r2SCAN predicts that Zn$_3$Zr$_2$ in P4/mbm, tetragonal has a plasma frequency of 1.95 eV, a root-mean-square Fermi velocity of 2.97 ×10⁵ m/s, a ρλ of 42.4 ×10⁻¹⁶ Ω m², a minimum plasma frequency of 1.67 eV, a largest principal plasma frequency of 2.42 eV and a resistivity × MFP along the best axis of 28.8 ×10⁻¹⁶ Ω m².
r2SCAN predicts that Rb2PbCdF6 in Fm-3m has an electron DOS effective mass of 1.8 m_e, an effective density of states for electrons at room temperature of 6e+19 cm⁻³, an energy distance from the lowest conduction band to the next of 1.74 eV, a hole effective mass of 0.92 m_e, a DOS effective mass m*$_{DOS}$ (holes) of 2.5 m_e and a valence band effective density of states N$_v$ at room temperature of 9.8e+19 cm⁻³.